First-principles data

Compound & Symmetry & Case & Method & Result \\
\hline
TiPtS$_{3}$Se & P3m1 & - & r²SCAN+D3(BJ) & mean atomic volume 20 Å³ per atom \\
Mn$_{4}$Fe$_{2}$Si$_{5}$Ge & Imm2 & - & PBEsol+DMFT & maximum long-time d-shell magnetic moment in the paramagnetic phase 1.493 Bohr magnetons; maximum equal-time d-shell moment 2.327 Bohr magnetons \\
InBN2 & P-4m2 & - & BLYP & direction-averaged hole mass m$_{h}$ (harmonic mean) 0.359 m0 \\
RhCoP & F$\bar{4}$3m & - & HSE06 & computed band gap 0.0 eV \\
Hf$_{2}$ZrRh & P4/mmm & +0.8% uniaxial strain along [110] & r²SCAN & average transverse strain -0.288 % \\
LaPd$_{2}$Al$_{3}$ & P6/mmm & - & r²SCAN & ΔE$_{f}$ -0.9 eV per atom \\
Cu$_{2}$InGaW$_{4}$O$_{16}$ & C2 & - & PBEsol & bulk modulus B$_{0}$ 148 GPa \\
InSb & Cmcm & - & r²SCAN+D3(BJ) & DOS within ~0.4 eV of E$_{F}$ 0.376 states/eV per atom \\